First-principles data

Task: estimate the PET-OMat-S (machine-learned potential) result for BaAuZn$_{2}$Ga (I4mm).
Answer: elastic constant C44 20.18 GPa, Poisson's ratio (Hill average) 0.367, longitudinal speed of sound in a polycrystal 2.938 km/s, transverse speed of sound in a polycrystal 1.347 km/s and elastic Debye temperature 158.6 K

Task: estimate the optPBE-vdW result for Hf2Re3Fe (R-3m) (on the lattice of Hf2Mn3Fe).
Answer: net magnetic moment 0.3 μB per atom

Q: What does r2SCAN meta-GGA give for Sc$_{6}$Ru$_{3}$Pd$_{2}$ (Immm)?
A: The density of states within about 0.4 eV of the Fermi level is 0.486 states/eV per atom.

Q: What does DFT (PBEsol) give for VAg$_{2}$ (Cmcm)?
A: The formation energy is 0.3 eV per atom.

Task: estimate the HSE06 hybrid DFT result for Ag6CdIn (P4/mmm).
Answer: computed band gap 0.0 eV

Q: What does HSE06 hybrid DFT give for Ge$_{3}$Si$_{3}$N$_{8}$ (C2) (using the Sn$_{3}$Si$_{3}$N$_{8}$ cell parameters)?
A: The mean electron effective mass is 0.26 electron masses.

Q: What does PBEsol+SOC give for ScCuF$_{6}$ (R$\bar{3}$m)?
A: The largest spin moment on one atom is 1.053 μB and the largest orbital moment on one atom, in size is 0.085 μB.

Task: estimate the v2-sregTM result for Mo$_{3}$PtS$_{4}$Te$_{4}$ (P2/m).
Answer: density of states within about 0.4 eV of the Fermi level 0.424 states/eV per atom

Q: What does DFT (PBEsol) give for GdPd$_{2}$Si$_{2}$ (I4/mmm) (uniaxial strain ∥ [001]: -3%)?
A: The volume is 17 Å³ per atom.

Q: What does PBEsol+DMFT give for La3TiAl2O9 (P-3m1)?
A: The computed band gap is 0.2 eV.

Task: estimate the HSE06 hybrid DFT result for La2LuScO6 (P-6m2).
Answer: formation energy -3.4 eV per atom

Task: estimate the HSE06+D3 result for CO2 (P42/mnm) (started as P41212).
Answer: density 1.607 g/cm³, mean distance to the nearest neighbour 1.162 Å, lattice constant a 4.345 Å, lattice constant c 4.818 Å and shortest distance from C to another atom 1.162 Å
Experiment gives CO2 (solid, Pa-3) a density of 1530 kg/m³ (194 K).